{"formula": "hydroxylated α-cristobalite SiO₂(101) (single silanols, 4.9 OH/nm²)", "case": "band of the antisymmetric C-H stretch of CH3 bonded to C (6 modes per cell) at the reacting site after the step O-H* + Hf(NEtMe)4 → O-Hf(NEtMe)3* + HNEtMe, cell area 1.6 nm²", "xc": "rev-vdW-DF2", "remark": "the product may have lower forms", "d_avg of the bonds involved in the stretching mode [Å]": 1.102}
{"formula": "H/Si(100)-(2×1) at 1 ML coverage (one H on each dimerized Si)", "case": "band of the O-C stretch of CH3 bonded to O (mixed with the skeletal bend at Si bonded to C, two O and Si; 3 modes per cell) at the reacting site after the step Si-H* + Si(nPr)(OMe)3 → Si-Si(nPr)(OMe)2* + MeOH, cell area 1.2 nm²", "xc": "PBEsol", "remark": "the product may have lower forms", "d_avg of the bonds involved in the stretching mode [Å]": 1.418}